| compound | symmetry | functional | result |
|---|---|---|---|
| CuPdSb₂Sr | I4̄m2 | r²SCAN | interband imaginary permittivity ε″ at 0.5 eV 22; interband imaginary permittivity ε″ at 0.75 eV 13; interband imaginary permittivity ε″ at 1 eV 9.2; interband imaginary permittivity ε″ at 1.25 eV 24; interband imaginary permittivity ε″ at 1.5 eV 20; interband imaginary permittivity ε″ at 2 eV 12 |
| La₄Mg₃Zn | P4/mmm | r²SCAN | interband imaginary permittivity ε″ at 0.5 eV 51; interband imaginary permittivity ε″ at 0.75 eV 32; interband imaginary permittivity ε″ at 1 eV 34; interband imaginary permittivity ε″ at 1.25 eV 35; interband imaginary permittivity ε″ at 1.5 eV 27; interband imaginary permittivity ε″ at 2 eV 19 |
| Y3Au2Ga3 | Cmcm | r²SCAN | interband imaginary permittivity ε″ at 0.5 eV 49; interband imaginary permittivity ε″ at 0.75 eV 49; interband imaginary permittivity ε″ at 1 eV 33; interband imaginary permittivity ε″ at 1.25 eV 32; interband imaginary permittivity ε″ at 1.5 eV 23; interband imaginary permittivity ε″ at 2 eV 13 |
| Bi₂NSc₄ | I4/mmm | r²SCAN | interband imaginary permittivity ε″ at 3 eV 11; interband imaginary permittivity ε″ at 5 eV 10 |
| AsCu₅ | Cmmm | r²SCAN | interband imaginary permittivity ε″ at 3 eV 12; interband imaginary permittivity ε″ at 5 eV 6.7 |
| As₃La₆P₂Se | C2/m | r2SCAN+rVV10 | interband imaginary permittivity ε″ at 3 eV 7.5; interband imaginary permittivity ε″ at 5 eV 7.8 |
| CrPt₂V | P4/mmm | r²SCAN | interband imaginary permittivity ε″ at 0.5 eV 32; interband imaginary permittivity ε″ at 0.75 eV 30; interband imaginary permittivity ε″ at 1 eV 35; interband imaginary permittivity ε″ at 1.25 eV 34; interband imaginary permittivity ε″ at 1.5 eV 32; interband imaginary permittivity ε″ at 2 eV 29 |
| Cu₂MnZn | Fm3̄m | r²SCAN | interband imaginary permittivity ε″ at 3 eV 8.0; interband imaginary permittivity ε″ at 5 eV 7.3 |
| AlRh₆V | P4/mmm | r²SCAN | interband imaginary permittivity ε″ at 0.5 eV 66; interband imaginary permittivity ε″ at 0.75 eV 65; interband imaginary permittivity ε″ at 1 eV 66; interband imaginary permittivity ε″ at 1.25 eV 66; interband imaginary permittivity ε″ at 1.5 eV 73; interband imaginary permittivity ε″ at 2 eV 45 |
| KRhP | P4/nmm | r2SCAN+rVV10 | interband imaginary permittivity ε″ at 0.5 eV 8.1; interband imaginary permittivity ε″ at 0.75 eV 13; interband imaginary permittivity ε″ at 1 eV 17; interband imaginary permittivity ε″ at 1.25 eV 12; interband imaginary permittivity ε″ at 1.5 eV 6.3; interband imaginary permittivity ε″ at 2 eV 4.3 |
| MoGaAl4 | P6322 | r²SCAN | interband imaginary permittivity ε″ at 3 eV 31; interband imaginary permittivity ε″ at 5 eV 16 |
| AlGa₄La₂Pt₃ | P4̄m2 | r²SCAN | interband imaginary permittivity ε″ at 3 eV 9.0; interband imaginary permittivity ε″ at 5 eV 8.9 |